DFT results

Within DFT-r2SCAN, Rb<sub>3</sub>Ca<sub>2</sub>PbF<sub>9</sub> (P-3m1) is found to have a formation enthalpy of -3.36 eV per atom. Within r2SCAN+U, BaSnVF<sub>6</sub> (P1) is found to have a formation enthalpy of -3.16 eV per atom. Within r2SCAN+rVV10, BiSF (P3m1) is found to have a formation enthalpy of -1.37 eV per atom. Within DFT-r2SCAN, Sc3ZrTi2N6 (C2/m) is found to have a formation enthalpy of -2.06 eV per atom. Within DFT-r2SCAN, NaNdP<sub>4</sub>O<sub>12</sub> (P2<sub>1</sub>/c) is found to have a formation enthalpy of -2.64 eV per atom. Rb2TlBr5 (I4mm) was studied in r2SCAN+rVV10, where its formation enthalpy equals -1.29 eV per atom. Cs<sub>2</sub>PaNp<sub>3</sub>O<sub>12</sub> (P-1) was studied in r2SCAN+U, where its formation enthalpy equals -3.08 eV per atom. Within r2SCAN+rVV10, Cs<sub>2</sub>Na<sub>2</sub>ThSe<sub>4</sub> (C2/m) is found to have a formation enthalpy of -1.62 eV per atom. VMoRhPt (Pmmm) was studied in DFT-r2SCAN, where its formation enthalpy equals -0.40 eV per atom. Pu<sub>5</sub>Pb<sub>3</sub> (I4/mcm) was studied in DFT-r2SCAN, where its formation enthalpy equals -0.45 eV per atom. Within r2SCAN+rVV10, ordered Zr<sub>2</sub>Te<sub>2.5</sub>Se<sub>0.5</sub> (C2/m) is found to have a formation enthalpy of -1.10 eV per atom. Within r2SCAN+rVV10, C<sub>4</sub>H<sub>4</sub>Li<sub>2</sub>O<sub>6</sub> (C2) is found to have a formation enthalpy of -1.17 eV per atom. YV<sub>2</sub>B<sub>6</sub> (P6/mmm) was studied in DFT-r2SCAN, where its formation enthalpy equals -0.61 eV per atom. LaInSnGe (Pmmm) was studied in DFT-r2SCAN, where its formation enthalpy equals -0.52 eV per atom. Within r2SCAN+U, Ca<sub>8</sub>ZnCo<sub>3</sub>Si<sub>8</sub>O<sub>28</sub> (P-4) is found to have a formation enthalpy of -3.02 eV per atom. 6H-perovskite Ba<sub>3</sub>ZrIr<sub>2</sub>O<sub>9</sub> was studied in DFT-r2SCAN, where its formation enthalpy equals -2.45 eV per atom.